Simulation summary

ScN (Fm-3m), cleavage on the (211) plane, cut between atomic planes 0.92 Å apart, with Sc and N outermost on both sides / r2SCAN meta-GGA (remark: on a k-mesh that may miss the band edges) / calculated band-gap energy at an unrelaxed cleavage opening of 1.05 Å: 0.01 eV / calculated band-gap energy at an unrelaxed cleavage opening of 1.4 Å: 0.10 eV / calculated band-gap energy at an unrelaxed cleavage opening of 1.9 Å: 0.00 eV / calculated band-gap energy at an unrelaxed cleavage opening of 2.6 Å: 0.00 eV / calculated band-gap energy at an unrelaxed cleavage opening of 3.6 Å: 0.00 eV